Computed values

We ran optB88-vdW on scandium substituting for molybdenum (Sc_Mo) (site 2 of 3) in ordered W0.25Mo0.75S2 (space group Pmm2) (site fraction 1/6) and found that its substitution energy E_sub is 0.25 eV.
When the (100) surface of LaBiOSe2 (space group P4/nmm) (4.1 Å thin film) is calculated with PBE+D3, the calculated smallest direct gap is 1.016 eV.
We ran PBE on a neutral H interstitial in Fe (space group I4/mmm) (32-atom cell) and found that its electronic density of states near the Fermi level (within about 0.4 eV) is 1.249 states/eV per atom, its spin polarisation of the electronic states near the Fermi level is 1.44 %, its net spin magnetic moment per cell is 0.538 Bohr magnetons and its maximum spin magnetic moment on a single atom is 1.709 Bohr magnetons.
When Ta2O5 (space group Pmmn) is calculated with revPBE, the formation energy per atom is -2.76 eV atom⁻¹. Measurements on Ta2O5 (phase not stated) find a formation enthalpy of -2090 kJ/mol (298 K).